First-principles data

We ran PET-OMat-S (machine-learned potential) on Co8Ta3Ti [No. 156] and found that its Voigt–Reuss–Hill shear modulus is 93.74 GPa, its Hill-averaged Young's modulus is 243.7 GPa, its elastic stiffness c11 is 361.3 GPa, its elastic stiffness c12 is 134.5 GPa, its elastic stiffness c13 is 122.1 GPa and its elastic stiffness c33 is 344.8 GPa. When Br6CaRbSb [No. 149] is calculated with r²SCAN, the Voigt–Reuss–Hill shear modulus is 4.54 GPa, the Hill-averaged Young's modulus is 12.04 GPa, the elastic stiffness c11 is 24.79 GPa, the elastic stiffness c12 is 14.36 GPa and the elastic stiffness c13 is 8.73 GPa.